DFT results

| Compound | Case | Method | Remark | Result |
|---|---|---|---|---|
| a free-standing (001) film of 6 cation layers cut from monoclinic (P21/c) HfO2 | with 2 H2O taken up on each face per 26 Å² cell | HSE06 on r2SCAN+rVV10 geometries | the same calculation in r2SCAN+rVV10 missed its lab check | surface energy γ (mean of both faces, relative to the crystal and free H2O at 0 K) 0.0 J/m^2; [E(slab + n H2O) − E(bare slab) − n E(H2O)]/n -1.300 eV |
| slab model of the monoclinic ZrO2 (-111) surface (P21/c, free-standing, 5 cation layers) | both in-plane lattice parameters strained by +3%, bare faces | PBEsol on r2SCAN+rVV10 geometries | not checked against measurements | surface energy γ (mean of both faces, relative to the equally strained crystal) 1.2 J/m^2; energy with respect to strain-free monoclinic bulk (P21/c) 430.4 meV per cation; ΔE_bulk of the parent crystal at the same strain vs. the strain-free m-phase (P21/c) 79.0 meV per cation; absolute value of the vacuum-level discontinuity across the film 0.00 eV |